First-principles data

| crystal | symmetry | method | computed band gap [eV] |
|---|---|---|---|
| LuCo | Cmcm, No. 63 | SCAN | 0.00 |
| CdGeTeO6 | P312, No. 149 | PBEsol+D3 | 1.81 |